First-principles data

DFT (LDA) run on ordered In0.625Ga0.375Bi (C2/m, no. 12) (remark: doubtful) finished: N(E) within ~0.4 eV of EF = 0.614 states/eV per atom
r2SCAN+rVV10 run on Mn3Cr5Fe3Si5 (R3m, no. 160), biaxial ε∥ = -3%, (0001) plane (remark: doubtful: the cells may be in different spin or electronic states, so their differences needn't come from the stated change) finished: N(E) within ~0.4 eV of EF = 0.673 states/eV per atom